First-principles data

| Crystal | Symmetry | Case | Functional | Mean density of states in a window of roughly ±0.4 eV centred on E$_F$ [states/eV per atom] |
|---|---|---|---|---|
| ScTiPd2 | P4/mmm | - | HISS | 0.621 |
| MgNi$_2$P$_2$ | I4/mmm | Al$_{\mathrm{Ni}}$ defect, site fraction 1/10 | HISS | 0.198 |
| Mg$_5$Sn$_2$ | C2/c | neutral v$_{\mathrm{Mg}}$ defect (11-fold site), 28-atom supercell | DFT-r2SCAN | 0.318 |
| Cu$_2$C$_3$S$_3$ | P$\bar{1}$ | Be$_{\mathrm{Cu}}$ defect (site 2 of 3), site fraction 1/8 | DFT-r2SCAN | 0.220 |